First-principles data

According to a collision-limit estimate on r2SCAN-D4//PBE0-D3(BJ), the gas-phase reaction AuMe3(CNMe) → AuMe3 + CNMe (CNMe: methyl isocyanide) (remark: not checked against measurements) has a log10(k∞,max/s⁻¹) at 200 °C of 2.0, a log10(k∞,max/s⁻¹) at 300 °C of 4.8 and a log10(k∞,max/s⁻¹) at 400 °C of 6.8.
According to RPBE//rev-vdW-DF2, the reaction HCOOH* → HCO* + OH* on Rh(211) precovered with 1.7 (MeCp) per nm² (1.78 nm² cell) (remark: the layer has a lower arrangement that the search missed; the clean surface's cell may differ in width) has a coverage-induced shift of the transition-state energy from its clean-surface value, both relative to the gas phase of -0.30 eV.
At the rev-vdW-DF2 level, the band of the C-C stretch of CH bonded to two C and Hf (mixed with the bend of CH bonded to two C and Hf; C-C stretch of CH3 bonded to C; the 4th highest in wavenumber of 4 such; one mode per cell) at the reacting site after the step O-H* + Hf(MeCp)2Me(OMe) → O-Hf(MeCp)2(OMe)* + CH4 on hydroxyl-terminated α-Al₂O₃(0001) (15.3 μ-OH/nm²) (lateral cell size 1.4 nm²) (remark: not checked against measurements; the product may have lower forms) shows an IIR per cell (E ⊥ surface) of 0.1 km/mol.
At the r2SCAN ΔSCF level, a nearest-neighbor V_Cd–In_Cd pair in cadmium(II) telluride (charge -1, atom: Te with 1 In at 2.77 Å and 2 Cd at 2.83 Å, 2.6 Å from the defect) (remark: such values missed their lab check, which had only other elements) shows a Te 3d XPS chemical shift relative to the defect-free host of -0.31 eV, an initial-state Te 3d binding-energy shift with respect to the pristine crystal of -0.29 eV and a final-state term of the Te 3d CLS (referenced to the defect-free bulk) of -0.02 eV.
According to r2SCAN-D4/SMD//B3LYP-D4 with no outer waters, the aqueous conversion of [Ta(C2O4)2(OH)2(H2O)]⁻ (pentagonal bipyramidal, singlet, ligand bound by 4 carboxyl O) to [Ta(C2HO4)(C2O4)(OH)3]⁻ (octahedral, singlet, ligand bound by 3 carboxyl O, protonated at carboxyl O) (balanced by liquid water; ligand, in any protonation state: oxalate) (remark: not checked against measurements) has a change in standard Gibbs free energy at 25 °C of 15.1 kJ mol⁻¹.
According to RPBE on r2SCAN geometries, Ni migration by the vacancy mechanism in TiSi (space group Pnma) (on Si's site, paired with a vacancy of Si, axes b < c < a) (remark: the same calculation in r2SCAN missed its lab check; an upper bound) has a Q at fixed vacancy concentration of 2.56 eV.
According to PBEsol on HSE06 geometries, a nearest-neighbor V_Mg–N_O pair in magnesia (charge -1, spin 1, about C2v symmetry, nucleus: Mg with 5 O at 2.03 to 2.15 Å and 1 N at 2.19 Å, 2.19 Å from the atom with the most spin, mean of 4 alike) (remark: the isotropic part lacks core polarization) has an isotropic HFCC of magnesium-25 of 1.62 MHz and an anisotropic ²⁵Mg hyperfine coupling constant b (A∥ = a + 2b) of -0.46 MHz.
According to r²SCAN, an O vacancy with added 2 F near the interface of SiO2 on the polar faces of Al0.25Ga0.75N (1.0 Å into the amorphous SiO2 from interface 1, the metal face, (0001), of Al0.25Ga0.75N against SiO2) (remark: one site in one model; includes a wider rearrangement of the stack; not checked against measurements) has a binding energy (positive if bound) relative to 2 separate atoms of interstitial F 4.1 Å into the amorphous SiO2 (Fermi level at the VBM of Al0.25Ga0.75N) of 3.93 eV and a binding energy (positive if bound) relative to 2 separate atoms of interstitial F 4.1 Å into the amorphous SiO2 (Fermi level at mid-gap of Al0.25Ga0.75N) of 4.92 eV.
According to PBEsol on r2SCAN geometries, the recoil ejection of H2O from the surface of rearranged amorphous SiO₂ with free OH, then modified by adding 2.8 HCl per nm² (outward-normal kick to the whole H₂O, not covalently bound, O 0.83 Å below the topmost atom, 1.45 nm² surface cell at 0 K) (remark: not checked against measurements; a learned potential made the glass) has an energy required to fully detach neutral H₂O without re-optimisation of either fragment of 1.07 eV.
According to HSE, Si-site Ga near the a-SiO₂/a-InGaZnO₄ interface (z = 1.3 Å into a-SiO₂ (z = 0 at interface 1), bonding neighbors: 4 O) (remark: one site in one model; a metastable level; this method missed its lab check; includes rebonding) has a charge transition level above the a-InGaZnO₄ VBM for 0 → -1, at the fixed geometry of the initial charge state of 2.56 eV, a relaxation energy after the vertical transition from charge 0 to -1 of 1.90 eV and a configuration coordinate displacement ΔQ for the 0/-1 transition of 12.7 amu^½ Å.
According to r2SCAN with half a core hole, an O atom (neighbours Ga at 1.86 Å (which has 4 O), In at 2.09 Å (5 O), Ga at 2.12 Å (5 O), In at 2.26 Å (6 O)) in amorphous In-Ga-O with In:Ga = 1:2 (non-defective cell, melt-quench realization 4, spectrum broadened by 1 eV, photon energies calibrated using the experimental ZnO peak) (remark: such values missed their lab check; a learned potential made the glass) has an O K-edge absorption onset at a cross section of 0.25 Mb of 532.24 eV, a spectral centroid Ec of the oxygen K-edge absorption in the range 528 to 548 eV of 539.16 eV, a 1st peak energy in O K-XANES (of 4 peaks) of 533.8 eV, an O K-edge XAS peak position (peak 2 of 4) of 540.7 eV, an E_peak (O K-edge absorption, peak 3 of 4) of 543.9 eV and an energy of the 4th of 4 peaks in the oxygen K-edge X-ray absorption spectrum of 546.1 eV.
According to r2SCAN-D4/SMD//B3LYP-D4, the wet-chemical oxidation of SiGe by aqueous H₂O₂ as modeled at the Ge-Ge bond of the GeH(GeH₃)(SiH₃)-GeH₃ cluster (oxidation in a single elementary step, 1 molar etchant, 3 more waters included explicitly) (remark: this method missed its lab check; the change with temperature is unreliable; another saddle is lower in this method; ωB97M-V's barriers for Ge and SiGe are far above those from measured etch rates) has a log10 of the Eyring rate constant per bond (s⁻¹) at 80 °C and 1 M etchant of -8.9.